r²SCAN run on R-phase BiFeO3 finished: avg. altermagnetic splitting ΔE_avg = 0.043 eV, altermagnetic (AM) stabilisation energy ΔE = min(E_non-AM) − min(E_AM) = 74.5 meV per magnetic atom